First-principles data

GaBr2 (Pnna) by hybrid DFT (HSE06) -> theoretical band gap 3.7 eV